First-principles data

Hf3TiN4 in Cmmm, No. 65 | r2SCAN | largest Hf–ligand distance in the first coordination shell 2.238 angstrom
HfNbTi2O8 in Pmmm, No. 47, (100)-plane biaxial strain: -1% | PBE | largest Hf–ligand distance in the first coordination shell 2.058 angstrom | strain perpendicular to the (100) plane 0.759 %
HfNbTi2Si4 in Pmmm, No. 47, (100)-plane biaxial strain: -0.75% | PBEsol | largest Hf–ligand distance in the first coordination shell 2.945 angstrom | strain perpendicular to the (100) plane 0.736 %
HfZr2TiSi4 in Pmm2, No. 25, at p = 6 GPa | r2SCAN | largest Hf–ligand distance in the first coordination shell 3.047 angstrom | relative change in volume ΔV/V_0 -4.637 %
Hf5N5O2 in C2/m, No. 12, uniaxially strained by -0.5% along [010] | r2SCAN | largest Hf–ligand distance in the first coordination shell 2.387 angstrom | average strain perpendicular to the loading direction 0.106 %
Hf2TiMoSi2 in P21/m, No. 11, (010)-plane biaxial strain: +1.2% | PBE | largest Hf–ligand distance in the first coordination shell 3.113 angstrom | strain perpendicular to the (010) plane -1.285 %
Hf2ZrSiSe8 in Amm2, No. 38, at p = 0.5 GPa | PBE+D3(BJ) | largest Hf–ligand distance in the first coordination shell 2.771 angstrom | relative change in volume ΔV/V_0 -1.723 %
Ti5HfCN5 in Cm, No. 8, uniaxially strained by -0.5% along [100] | PBE | largest Hf–ligand distance in the first coordination shell 2.205 angstrom | average strain perpendicular to the loading direction 0.090 %
HfTi7Si8 in Pm, No. 6, uniaxially strained by +0.5% along [010] | r2SCAN | largest Hf–ligand distance in the first coordination shell 2.816 angstrom | average strain perpendicular to the loading direction -0.141 %
HfTiSi4 in Amm2 | PBEsol | largest Hf–ligand distance in the first coordination shell 2.963 angstrom
Hf4Zr3Sn in Pmm2, No. 25, uniaxially strained by -1.5% along [010] | PBEsol | largest Hf–ligand distance in the first coordination shell 3.212 angstrom | average strain perpendicular to the loading direction 0.454 %
HfZr2Nb2N5 in Cm, -1.5% uniaxial strain along [010] | PBEsol | largest Hf–ligand distance in the first coordination shell 2.292 angstrom | average strain perpendicular to the loading direction 0.413 %
ZrHfCu2 in Pmma, No. 51, at p = 4 GPa | PBE | largest Hf–ligand distance in the first coordination shell 3.269 angstrom | relative change in volume ΔV/V_0 -3.044 %
Na3HfF8 in Cmcm, No. 63, (010)-plane biaxial strain: -1.5% | PBE | largest Hf–ligand distance in the first coordination shell 2.019 angstrom | strain perpendicular to the (010) plane 0.459 %
HfPdSe4 in P2/m, No. 10, (100)-plane biaxial strain: +2% | rev-vdW-DF2 | largest Hf–ligand distance in the first coordination shell 2.690 angstrom | strain perpendicular to the (100) plane -2.266 %
HfReS2Te2 in Imm2, No. 44, (001)-plane biaxial strain: -1% | PBE | largest Hf–ligand distance in the first coordination shell 2.468 angstrom | strain perpendicular to the (001) plane 1.022 %